With r²SCAN on r²SCAN+rVV10 geometries, we obtain for a slab model of the orthorhombic Pca21 ZrO2 (001) surface (free-standing, 6 cation layers) (polar axis along c, 1×2 supercell (53 Å²) with 2 OH⁻ adsorbed on the positive surface and 2 H⁺ on the negative surface, 2 Lu substituting for Zr and 1 oxygen vacancy, dopants in the outermost cation layer of the negative polar surface) (remark: not checked against measurements) an energy of solution of Lu from cubic bixbyite Lu2O3, releasing monoclinic ZrO2 of -0.162 eV per Lu.